DFT results

Formula & Symmetry & Case & Method & Remark & Result & measured \\
\hline
chromium monoboride & Cmcm, orthorhombic & W_Cr center, 1/12 substitution & revTPSS & - & average DOS within approximately ±0.4 eV of the Fermi level 0.665 states/eV per atom & - \\
lithium manganese arsenate(100) surface & I-4, tetragonal & d_slab = 12.4 Å & PBE & - & electron affinity χ 4.58 eV & - \\
TiCo & Pm-3m & - & LDA & - & net spin moment 0.00 μ_B/atom & - \\
alpha-PbO2-type germanium dioxide(010) surface & Pbcn, orthorhombic & d_slab = 13.5 Å & PBE & - & electron affinity χ 6.43 eV & - \\
As₃SbSeTe₅ & P1, triclinic & I_Te center (site 4 of 5), 1/15 substitution & PBEsol & - & ΔE_sub -0.08 eV & - \\
ordered Hf₀.₅Zr₀.₅O₂(010) surface & P2₁/m, monoclinic & d_slab = 3.6 Å & PBE & - & ionization potential 6.20 eV & - \\
CdCl2-type cobalt chloride & - & freestanding sheet, 1 ML & PBE+U & - & E_vac − E_F 7.08 eV & - \\
ordered TiSi₀.₅Ge₀.₅ & C2/m, monoclinic & Va_Ge⁰ center, 28-site supercell & LDA & - & average DOS within approximately ±0.4 eV of the Fermi level 0.742 states/eV per atom & - \\
Al₂Co & P-3m1, trigonal & - & r2SCAN & - & average DOS within approximately ±0.4 eV of the Fermi level 0.482 states/eV per atom; spin polarization near the Fermi level -24.10 %; largest local spin magnetic moment μ_spin 0.966 Bohr magnetons & - \\
CuPt-ordered Al₀.₅Ga₀.₅As & R3m, rhombohedral & Va_Ga⁰ center, 28 atoms per supercell, pure elements as reference & PET-OMat-S (machine-learned potential) & - & formation enthalpy 3.39 eV & - \\
SnZnSeTe & R3m, rhombohedral & - & PBEsol & - & average volume per atom 24.7 A^3/atom & - \\
Hf₆C₅ & C2/m, monoclinic & Cl_C center (site 3 of 3), 20% Cl-doped & PBEsol & - & average DOS within approximately ±0.4 eV of the Fermi level 0.301 states/eV per atom & - \\
copper indium diselenide(11-20) surface & R3m, rhombohedral & d_slab = 6.1 Å & r2SCAN & doubtful: it includes the strain energy of another functional's geometry & surface energy γ 0.37 J/m² & - \\
B1 cesium chloride & - & Se_Cl center, 1/16 substitution & PBEsol & - & calculated largest spacing between adjacent energy levels near the Fermi level 3.510 eV; calculated electronic gap between occupied and empty levels 0.000 eV & undoped CsCl (Pm-3m): band gap 8.2 eV \\
HfV₃O₈ & Pmmm, orthorhombic & - & PBEsol & - & net spin moment 0.25 μ_B/atom & - \\
titanium dioxide & Pnma, orthorhombic & N_O center (2-fold site), 6.25% N-doped & PBEsol & doubtful & largest local spin magnetic moment μ_spin 0.509 Bohr magnetons & - \\